Calculated properties

## a Si vacancy near the interface of SiO2 on the polar faces of 4H-SiC, 6.4 Å into the 4H-SiC from interface 2, the C face, (000-1), of 4H-SiC against SiO2, at a site bonded to 4 C
HSE06 results
remark: one site in one model; the defect moves or rebonds away from this site; a broken-symmetry spin state
total spin magnetic moment (q = 0): 0.00 μ_B
d_min(C–C) across the vacancy, q = 0: 1.55 Å
highest Hirshfeld atomic spin density, on C, q = 0: 0.46 μ_B